| crystal | space group | system | theory | total energy per atom referenced to zero strain [meV/atom] | average of the two in-plane principal stresses (tension taken as positive) [GPa] |
|---|---|---|---|---|---|
| HfTiSiGe | Pm | -3% biaxial strain in the (001) plane | MACE-MPA-0 (machine-learned potential) | 24.32 | -7.817 |